Computed values

With r²SCAN, we obtain for Nb2Mn3Au in P63/mmc a ΔH<sub>f</sub> of 0.13 eV/atom.
With PET-MAD-S 1.6 (machine-learned potential), we obtain for Cu<sub>2</sub>GeSb<sub>2</sub>Sr in P-3m1, #164 an elastic tensor component C<sub>44</sub> of 20.94 GPa, a ν (Hill average) of 0.385, a speed of sound (longitudinal, polycrystalline) of 3.208 km s⁻¹, a transverse sound velocity v<sub>t</sub> of the polycrystalline aggregate of 1.388 km s⁻¹ and a Debye temperature derived from elastic moduli of 165.3 K.
Calculations on ZnAl2Se4 in R-3m (+2% biaxial strain in the (0001) plane) with r2SCAN+D4 yield a hole eff. mass (directional harmonic avg.) of 0.750 m0.
With optPBE-vdW, we obtain for Mg5Zn in Pmma an electronic DOS in a window of about ±0.4 eV centered on the Fermi energy of 0.370 states/eV per atom.
With rigid-ion Morse (force field), we obtain for Cr<sub>2</sub>NiO<sub>6</sub>Sn in R3, #146 a bulk modulus of 205 GPa.
Calculations on Hf2ZrO in Cc (-0.5% biaxial strain in the (001) plane) with GGA-PBEsol yield a V/N of 16.9 Å^3/atom.
Calculations on GaHgIr<sub>2</sub> in P4<sub>2</sub>/mmc, #131 with r²SCAN (remark: doubtful: two programs disagree under PBEsol) yield a relative energy E<sub>rel</sub> (reference: Fm-3m ordering) of -73.69 meV per atom.
With GGA-PBEsol, we obtain for Ni<sub>5</sub>Pt<sub>4</sub> in C2/m, #12 (non-spin-polarized) a V/N of 12.5 Å^3/atom.
With GGA-PBEsol, we obtain for Ag<sub>2</sub>Cu<sub>3</sub>Ru<sub>4</sub> in Imm2, #44 a V/N of 13.4 Å^3/atom.
With r²SCAN, we obtain for NiPt<sub>2</sub>Si<sub>3</sub>Ti<sub>3</sub> in Cc, #9 (remark: doubtful) a CBM effective mass of 1.49 m0.
With PET-OMat-S (machine-learned potential), we obtain for AlIn<sub>3</sub>N<sub>2</sub>Sb<sub>2</sub> in Amm2, #38 a lowest zone-center optical phonon frequency (negative if imaginary) of -90.17 1/cm.
Calculations on CuNi<sub>2</sub>Zr<sub>2</sub> in C2/c, #15 with HSE yield a ΔH<sub>f</sub> of -0.29 eV/atom.
With HSE, we obtain for CGeSi<sub>4</sub>Sn<sub>2</sub> in P1, #1 (33% unlike-species pairs, Cm ordering) a computed electronic band gap of 0.00 eV.
With GFN1-xTB (tight binding), we obtain for AsB<sub>4</sub>P<sub>2</sub>Sb in Pm, #6 ([010]–[001] shear strain: +3%) a hole eff. mass (directional harmonic avg.) of 0.253 m0, an energy relative to the unstrained structure of 3.530 meV per atom and a shearing stress (τ) of 2.833 GPa.
With GGA-PBEsol, we obtain for Cu<sub>3</sub>NiO<sub>6</sub> in Cmmm, #65 (remark: doubtful) a ΔH<sub>f</sub> of -0.51 eV/atom.
With r²SCAN, we obtain for MgMo<sub>2</sub>O<sub>8</sub>Zn in P2, #3 a unit-cell parameter a of 4.686 Å, a b-axis lattice constant of 5.714 Å, a c-axis length of 4.885 Å, a ρ of 5.199 g/cc, a mean NN distance of 1.856 Å and a conventional-cell β of 90.04 deg.
With HSE, we obtain for BeCd<sub>6</sub>S<sub>3</sub>Te<sub>4</sub> in R3m, #160 (P = 4 GPa) a unit-cell parameter a of 4.220 Å, a c-axis length of 73.71 Å, a ρ of 5.653 g/cc, a mean NN distance of 2.532 Å, a d<sub>min</sub>(Be–first shell) of 2.381 Å and a distance from beryllium to the furthest atom in its first coordination sphere of 2.523 Å.
With OFR2, we obtain for RuSi<sub>2</sub>Zr<sub>6</sub> in P-62m, #189 (constrained to the Zr<sub>6</sub>RuGa<sub>2</sub> lattice) an electronic DOS in a window of about ±0.2 eV centered on the Fermi energy of 0.995 states/eV per atom.
Calculations on MgPbSnTe<sub>3</sub> in C2/m, #12 (57% unlike-species pairs, C2 ordering) with r²SCAN yield a CBM effective mass of 0.26 m0.
With PET-OMat-S (machine-learned potential), we obtain for MnNiRhTa in I-4m2, #119 (constrained to the TaMnIrRh lattice) (remark: doubtful: it relaxed to a cell whose proportions differ from the given one's by over 8%) a bulk modulus of 139 GPa.
Calculations on Al<sub>4</sub>GaZn<sub>3</sub> in R-3m, #166 ([1-100]–[11-20] shear strain: +3.6%) with LDA yield an electronic DOS in a window of about ±0.2 eV centered on the Fermi energy of 0.344 states/eV per atom.
Calculations on AgAl<sub>5</sub>NiRh in P3m1, #156 with mBEEF yield a V/N of 15.0 Å^3/atom.
With r2SCAN-L, we obtain for AsNO in I212121 a V/N of 14.9 Å^3/atom.
Calculations on CS<sub>2</sub> in P-3m1, #164 with TM yield a computed electronic band gap of 0.00 eV.